Calculations on rocksalt cadmium(II) oxide with r2SCAN meta-GGA (remark: doubtful: two programs disagree under PBEsol) yield a refractive index at 193 nm of 2.026. Experimentally, it has a refractive index of 2.49 (at 670.8 nm, 298 K).

Calculations on L12 AgCu3 (Pm-3m) with DFT (PBEsol) (remark: doubtful: two programs disagree under PBEsol) yield a refractive index at 193 nm of 1.131.

Calculations on orthorhombic-II zirconium dioxide with DFT (PBEsol) (remark: doubtful: two programs disagree under PBEsol) yield a refractive index at 193 nm of 3.368. When ZrO2 (phase not stated) is measured, the refractive index is 2.1 (at 633 nm).

Calculations on Al$_{4}$Cu$_{3}$Pt (No. 229) with r2SCAN meta-GGA (remark: doubtful: two programs disagree under PBEsol) yield a refractive index at 193 nm of 1.441.

Calculations on Pd$_{3}$Si$_{4}$ (No. 12) with r2SCAN meta-GGA (remark: doubtful: two programs disagree under PBEsol) yield a refractive index at 193 nm of 1.695.

With BEEF-vdW, we obtain for K$_{\mathrm{Sr}}$ in InAu$_{4}$Sr (No. 216) (with 25% potassium) a refractive index at 193 nm of 1.250 and an extinction coefficient at 193 nm of 1.441.

Calculations on Al$_{8}$Pt$_{7}$Ru (No. 221) with v2-sregTM yield a refractive index at 193 nm of 2.197 and an extinction coefficient at 193 nm of 1.733.

With HSE06 hybrid DFT, we obtain for Al$_{6}$AsP$_{5}$ (No. 146) (remark: doubtful) a refractive index at 193 nm of 2.110.

Calculations on YCu4Ga2 (I4/mmm) with DFT (PBEsol) yield a refractive index at 193 nm of 1.242 and an extinction coefficient at 193 nm of 1.997.

With DFT (PBEsol), we obtain for GaAl$_{3}$Rh$_{4}$Li$_{8}$ (No. 215) (remark: doubtful: two programs disagree under PBEsol) a refractive index at 193 nm of 1.006.